{"compound": "(101) AlCu2La2 surface", "space_group": "No. 15", "method": "r²SCAN", "work function [eV]": 3.19}
{"compound": "(001) ZnLa3Si3 surface", "space_group": "No. 63", "method": "r²SCAN", "work function [eV]": 3.01}
{"compound": "Hf4O", "space_group": "Cmce", "system": "(131) surface", "method": "r²SCAN", "work function [eV]": 3.59}
{"compound": "(171) CuTi2Si4 surface", "space_group": "No. 63", "method": "r²SCAN", "work function [eV]": 4.54}
{"compound": "(221) A15 Nb3Ge surface", "method": "r²SCAN", "work function [eV]": 3.81}
{"compound": "(131) Sc6SiSe5 surface", "space_group": "No. 12", "method": "r²SCAN", "work function [eV]": 3.10}
{"compound": "Ag6MoCl12", "space_group": "R-3", "system": "(02-21) surface", "method": "r²SCAN", "work function [eV]": 6.54}
{"compound": "(103) low-temperature Al11Mn4 surface", "method": "r²SCAN", "work function [eV]": 4.16}
{"compound": "(210) Mo3W surface", "space_group": "No. 225", "method": "r²SCAN", "work function [eV]": 4.15}
{"compound": "PtZn3", "space_group": "I4/mmm", "system": "(101) surface", "method": "r²SCAN", "work function [eV]": 4.21}
{"compound": "(112) Pd6MnTa surface", "space_group": "No. 123", "method": "r²SCAN", "work function [eV]": 4.76}
{"compound": "(210) L12 Al3Y surface", "space_group": "No. 221", "method": "r²SCAN", "work function [eV]": 3.39}
{"compound": "(210) CuHfSi surface", "space_group": "No. 62", "method": "r²SCAN", "work function [eV]": 4.33}
{"compound": "(001) Cu3Ti2 surface", "space_group": "No. 129", "method": "r²SCAN+rVV10", "work function [eV]": 4.75}
{"compound": "(001) LaBa3O4 surface", "space_group": "No. 12", "method": "r²SCAN+rVV10", "work function [eV]": 2.66}
{"compound": "Ca3Ni4Si4", "space_group": "Immm", "system": "(103) surface, no spin", "method": "r²SCAN", "work function [eV]": 3.22}
{"compound": "Pd5Se4", "space_group": "P21/c", "system": "(10-2) surface", "method": "r²SCAN", "work function [eV]": 5.36}
{"compound": "(112) MoW surface", "space_group": "No. 65", "method": "r²SCAN", "work function [eV]": 4.36}
{"compound": "(201) In3Au3Pd2 surface", "space_group": "No. 55", "method": "r²SCAN+rVV10", "work function [eV]": 4.71}
{"compound": "(310) Mo surface", "space_group": "No. 229", "method": "r²SCAN", "work function [eV]": 3.84, "lab value": "work function = 4.13 eV ((310) face, relative to emitter average, field emission)"}
{"compound": "Ca5Au3", "space_group": "I4/mcm", "system": "(001) surface", "method": "r²SCAN+rVV10", "work function [eV]": 3.14}
{"compound": "(107) CdHf2 surface", "space_group": "No. 139", "method": "r²SCAN", "work function [eV]": 3.85}
{"compound": "(103) Co3Fe2Mn surface", "space_group": "No. 123", "method": "r²SCAN", "work function [eV]": 4.69}
{"compound": "Pd8In2As", "space_group": "P4/mmm", "system": "(112) surface", "method": "r²SCAN", "work function [eV]": 4.69}